First-principles data

orthorhombic Pt2Zn3 (space group Fdd2) by r2SCAN meta-GGA => spectral width of the indefinite-permittivity range 0.00 eV, average interband contribution to Im(ε) in the 800–2500 nm range 33
tetragonal CaAg8Al4 (space group I4/mmm) by r2SCAN meta-GGA => spectral width of the indefinite-permittivity range 0.00 eV, average interband contribution to Im(ε) in the 800–2500 nm range 49
Sr2Ir3PtSi4 (space group P-4m2) by r2SCAN meta-GGA => spectral width of the indefinite-permittivity range 0.00 eV, average interband contribution to Im(ε) in the 800–2500 nm range 43
tetragonal Ni4Zn3Sn (space group I4/mmm) by r2SCAN meta-GGA => spectral width of the indefinite-permittivity range 0.00 eV, average interband contribution to Im(ε) in the 800–2500 nm range 16
PdCuGa5 (space group C2/c) by r2SCAN meta-GGA => spectral width of the indefinite-permittivity range 0.00 eV, average interband contribution to Im(ε) in the 800–2500 nm range 73
ScCuAl (space group Imma) by r2SCAN meta-GGA => spectral width of the indefinite-permittivity range 0.00 eV, average interband contribution to Im(ε) in the 800–2500 nm range 39
orthorhombic CaCu3Ga2 (space group Cmcm) by r2SCAN meta-GGA => spectral width of the indefinite-permittivity range 0.00 eV, average interband contribution to Im(ε) in the 800–2500 nm range 39
trigonal La2Pd9Sn4 (space group P-3m1) by r2SCAN meta-GGA => spectral width of the indefinite-permittivity range 0.00 eV, average interband contribution to Im(ε) in the 800–2500 nm range 39
Sr2RuGa2 (space group C2/m) by r2SCAN meta-GGA => spectral width of the indefinite-permittivity range 0.00 eV, average interband contribution to Im(ε) in the 800–2500 nm range 26
tetragonal PbTh2N2 (space group I4/mmm) by r2SCAN meta-GGA => spectral width of the indefinite-permittivity range 1.03 eV, average interband contribution to Im(ε) in the 800–2500 nm range 15
LaY2Ga4 (space group Immm) by r2SCAN meta-GGA => spectral width of the indefinite-permittivity range 0.00 eV, average interband contribution to Im(ε) in the 800–2500 nm range 25
rhombohedral Sc2Cu5Zn12 (space group R-3m) by r2SCAN meta-GGA => spectral width of the indefinite-permittivity range 0.00 eV, average interband contribution to Im(ε) in the 800–2500 nm range 60